Calculated properties

reaction SiI3N(CH3)2* → SiI2N(CH3)2* + I* on Si-terminated ZrSi2(021) (axes c < a < b) / rev-vdW-DF2 (remark: not checked against measurements) / energy of reaction with all species adsorbed separately -1.77 eV
non-crystalline HfOF2, reaction Hf* + F* + Ga(NMe2)3(g) → Hf(NMe2)* + GaF(NMe2)2(g) at a top Hf atom (originally bonded to 6 F), 1.39 nm^2 surface supercell / r2SCAN+rVV10 (remark: not checked against measurements; one site of one small amorphous model) / reaction energy of the ligand's uptake 0.03 eV
Sn-O bond breaking in Sn(OH)3-OIn(OH)2(H2O) by aqueous H3PO4, as a cluster model of an oxide of In, Ga, Zn or Sn (IGZO, ITO and the like), 3 further explicit waters, etchant at 1 mol/L, a second alternative to the lowest path found, a path on which the metal first binds the new group / ωB97M-V/C-PCM//B3LYP-D4 (remark: this method missed its lab check; rough, as a constrained structure stands in for a saddle; the metal has fewer neighbors than in many solids, so may react far more easily than its film; the metal may hold too few waters; ωB97M-V's barriers on metals are below measured ones; forms with a further bridge, which can be much lower, were left out) / activation free energy at 25 °C (largest rise from the reactants or any earlier minimum) 81.8 kJ mol⁻¹
amorphous Ta2O5 surface at a coverage of 4.7 OH per nm², surface O atom (bonded to H and Ta, and to Hf of the adsorbate; 0.9 Å below the adsorbate-free surface's top heavy atom) beside the adsorbed product of the step O-H* + O-Hf(NEtMe)3* → (O)2Hf(NEtMe)2* + HNEtMe (earlier: Hf(NEtMe)4 binds at O-H and loses NEtMe as HNEtMe), adsorbed at an areal density of 0.79/nm² / r2SCAN on r2SCAN+rVV10 geometries (remark: one small patch, and a learned potential made the glass; the surface is metastable, as it has a lower form; the product may have lower forms) / atoms-in-molecules (AIM) charge on O in the ground state -1.34 e / net Bader charge of the core-ionized oxygen atom, core-hole charge included -0.82 e
a-GaZnO (Ga:Zn = 1:2), O atom (bonded to 4 Zn; 3.32 Å from the defect) at interstitial H (charge -1; as H on metal; nearest metals Zn at 1.6 Å, Zn at 1.8 Å, Ga at 3.2 Å, Ga at 3.4 Å and Zn at 3.5 Å) / DFT-r2SCAN (remark: such values missed their lab check; a learned potential made the glass; usually not the lowest form at this charge; includes a lasting rearrangement of the glass) / ¹⁷O quadrupole coupling C_Q (eQV_zz/h) 1.48 MHz / asymmetry parameter of the nuclear quadrupole interaction 0.49
Mn in place of Ti paired with a vacancy of O at the head-to-tail 90° domain wall on (101) in tetragonal PbTiO3, charge 0, sites (0.5, 0.5, 0.5) and (0.5, 0.5, 1) of the non-polar high-symmetry parent cell, one defect per 89 Å² of wall area / r2SCAN+rVV10 (remark: not checked against measurements) / energy of attraction between the defect and the domain wall (negative if they repel) 0.068 eV / absolute difference in defect energy between the two domains 0.730 eV
reaction Ir(C2H4)2Cp(g) + 9/8 NH3(g) → Ir(s) + 7/8 CpH(g) + 7/4 C2H4(g) + 9/8 HCN(g) + 3/2 H2(g) / CCSD(T) with measured sublimation enthalpies / heat of reaction at 298 K (ΔH) 2.04 eV
step Ru(acac)2(CO)2* → Ru(CH3C(O)CHC(CH2)O)(acac)(CO)2* + H* on an Ru(0001) slab carrying 5.7 preadsorbed NH per nm², 1.59 nm² cell, acac: acetylacetonate / RPBE//rev-vdW-DF2 (remark: the reactant is unbound in this method, so this means little) / activation energy (Ea) relative to the adsorbed reactant state 0.32 eV
F_i near the a-HfO2/a-InGaZn4O7 interface, 4.6 Å from interface 1 in a-HfO2, bonded to 2 Hf for q = +1 and to 3 Hf for q = -1 / TASK (remark: one site in one model; a metastable level in HSE06; includes a wider rearrangement of the stack; involves a charge at which the stack's own anions bond to each other; its depth differs with its charge; the same calculation in HSE06 missed its lab check) / (+1/0) charge transition level above the VBM of amorphous InGaZn4O7 0.52 eV
diffusion of the Si self-interstitial along the coincidence interface of Si-terminated CoSi2(111) with N-terminated wurtzite AlN(000-1), matched at 9:13 surface cells, rotated by 13.9°, AlN strained by 0.7% and 0.7% / DFT-PBEsol (remark: the same calculation in r2SCAN missed its lab check; an idealized interface; the defect's lowest form includes an antisite, and might come apart) / energy of the defect at the boundary minus that of the same defect in bulk CoSi2 -1.40 eV
A-type La2O3, Sr incorporated on the La sublattice neighboring an O vacancy (Sr_La–V_O), net charge +1, at the O lattice position having 4 La atoms 2.37 to 2.45 Å away / DFT-r2SCAN / average partial charge from Bader analysis of 3 oxygen atoms 2.2 Å away from the defect center -1.39 e / average partial charge from Bader analysis of 3 lanthanum atoms 3.2 Å away from the defect center 2.05 e / average partial charge from Bader analysis of 3 oxygen atoms 3.5 Å away from the defect center -1.44 e / average partial charge from Bader analysis of 3 oxygen atoms 3.9 Å away from the defect center -1.44 e / Bader effective charge of an individual La atom at a distance of 4.0 Å from the defect center 2.09 e / average partial charge from Bader analysis of 2 lanthanum atoms 4.7 Å away from the defect center 2.08 e
alpha-Al2O3, C incorporated on the O sublattice neighboring C incorporated on the O sublattice (C_O–C_O), charge 0, spin 1, about C1 symmetry, nucleus: Al with 3 O at 1.77 to 1.83 Å and 2 C at 1.94 to 1.98 Å, 1.94 Å from the atom with the most spin / r2SCAN on HSE06 geometries / ²⁷Al nuclear quadrupole coupling constant (NQCC) -10.0 MHz / net spin within the atom's Voronoi cell 0.096 electrons
reaction RhCp(CO)* → Rh(CO)* + (Cp)* on Rh(100) / rev-vdW-DF2 (remark: this method missed its lab check; a ligand is bound by another atom than usual; an adsorbate's ring lies on the surface, and has nearly left its metal) / activation energy (Ea) relative to the adsorbed reactant state 0.58 eV
Si3 Ti5 (P63/mcm, #193), Mn5Si3 prototype, fully relaxed shear in the (01-10)[2-1-10] slip system / DFT-r2SCAN (remark: run without spin, though a magnetic state lies lower at the highest stress) / E_strain at shear strain γ = 1.4% 0.9 meV per atom / E_strain at shear strain γ = 3.5% 5.4 meV per atom / E_strain at shear strain γ = 7% 21.7 meV per atom / E_strain at shear strain γ = 10.5% 49.2 meV per atom / E_strain at shear strain γ = 14% 87.6 meV per atom / E_strain at shear strain γ = 17.5% 136.6 meV per atom
the sublimation Y2(OtBu)2(C5H5)4(s) → Y2(OtBu)2(C5H5)4(g), molecular crystal, space group P21/c, 2 formula units per primitive cell, hypothetical packing copied from the Er analogue / PBE0-D4//rev-vdW-DF2 (remark: the same calculation in rev-vdW-DF2 missed its lab check on differences between like compounds) / static-lattice sublimation energy 141.6 kJ mol⁻¹ / sublimation enthalpy ΔH_sub at 298 K 137.5 kJ mol⁻¹ / change in D4 dispersion energy on sublimation (static, gas minus crystal) 154.9 kJ mol⁻¹
elementary step Si2Cl6* → SiCl2SiCl3* + Cl* on CoSi(100) (Co/Si termination) precovered with 1.9 cyclopentadienyl (Cp) per nm², cell cross-section 1.56 nm^2 / harmonic transition-state theory on optB88-vdW//rev-vdW-DF2 (remark: the same calculation in rev-vdW-DF2 missed its lab check on clean surfaces' barriers; may be too fast, as any rise to the separated fragments isn't counted) / log10(k1/s⁻¹), forward step, T = 200 °C 12.1 / log10(k1/s⁻¹), forward step, T = 300 °C 12.2 / log10(k1/s⁻¹), forward step, T = 400 °C 12.3 / log10 of the reactive sticking probability at 300 °C, assuming no blocking by the layer 0.0
H-terminated Ge(111) (one H per surface Ge atom), etch step Cl2(g) → Cl (on a further Ge) + Cl (on a further Ge), with the surface's Ge-Ge and Ge-Ge parted, and Ge-H formed (the first reaction of Cl2 near the Ge-Ge back bond of (*Ge)GeCl3; once the site has reacted with 2 HCl), supercell cross-section 1.25 nm² / rev-vdW-DF2//r2SCAN+rVV10 (remark: not checked against measurements) / reactant adsorption energy (negative if bound) -0.33 eV / product energy relative to the separated reactants -0.95 eV
non-crystalline GeS2, reaction S-S + HBr → S-Br + H-S of one molecule with one S-S bond, lowest located in a site search for this bond type / r2SCAN+rVV10 (remark: barely checked against measurements; a learned potential made the glass; probably about 0.2 eV too low, to judge by coupled cluster on molecules) / E(TS) − E(free molecule) − E(empty glass) 0.59 eV
single Ag adatom on the Au(111) surface / transition-state theory on RPBE with r2SCAN+rVV10's prefactor (remark: the same calculation in r2SCAN+rVV10 missed its lab check on barriers; only a scale, as the barrier is under 3 kT) / single-path hopping rate in the most favourable direction at 25 °C 8.9e+10 s⁻¹ / single-path hopping rate in the most favourable direction at 100 °C 1.6e+11 s⁻¹ / single-path hopping rate in the most favourable direction at 250 °C 3.1e+11 s⁻¹ / single-path hopping rate in the most favourable direction at 400 °C 4.4e+11 s⁻¹
Sn-substituted ZrO2 with the tetragonal P42/nmc structure and an Sn cation fraction of 6.25%, epitaxially strained to the (111) plane of the polar phase at +2% biaxial strain, in its own lowest-energy orientation, single Zr30Sn2O64 SQS / DFT-r2SCAN (remark: not checked against measurements; the tetragonal cell is distorted, and is tetragonal only on average) / shortest lattice parameter of the pseudocubic cell 5.123 Å / intermediate pseudocubic lattice constant 5.124 Å / longest pseudocubic lattice constant 5.282 Å
Si40O70 model of amorphous SiOₓ with x = 1.75, one He atom, at one cell's bottleneck, in a ring of 8 Si and 8 O atoms, centred 2.39 Å from the nearest atom of the undisturbed glass, closest contact He to O 2.48 Å / rev-vdW-DF2 on r2SCAN+rVV10 geometries (remark: not checked against measurements; the glass is a bond-switching model) / permeation activation energy EP (maximum along the most favorable pathway through the glass, measured from the free gas) 0.09 eV / migration barrier from the lowest-energy site to the highest saddle point on the most favorable path through the glass 0.15 eV
gaseous Ga(CH3C(O)O)(CH3)2 / ωB97X-D3(BJ) / dipole moment 0.77 D
zinc-blende AlAs (F-43m), Si on Al's site next to a vacancy of Al, charge -2, atom: Si with 4 As at 2.33 to 2.42 Å, part of the defect / PBEsol ΔSCF on r2SCAN geometries (remark: such values missed their lab check; one k-point can split like atoms by about 0.3 eV; the frozen core may make Si's shifts 10 to 20% too large) / Si 2p binding energy minus that of silicon substituting for aluminum in charge state +1 -1.04 eV
α-cristobalite SiO2(101) with 4.9 single silanols per nm², surface O atom (bonded to H and Si, and to Mn of the adsorbate; level with the adsorbate-free surface's top heavy atom) beside the adsorbed product of the step O-H* + Mn(EtCp)2 → O-Mn(EtCp)* + EtCpH, coverage 0.61 per nm² / r2SCAN ΔSCF on r2SCAN+rVV10 geometries (remark: its lab check passed, but had no case like this; the product may have lower forms) / O 1s binding energy (referenced to the vacuum level of the adsorbate-free surface, calibrated to one measured line) 539.11 eV / oxygen 1s core-electron binding energy shift (ΔCEBE) from the same level in the substrate 1.14 eV / initial-state contribution to the O 1s core-level shift relative to the substrate peak 0.95 eV / O 1s XPS shift due to final-state effects, measured from the substrate's own peak 0.19 eV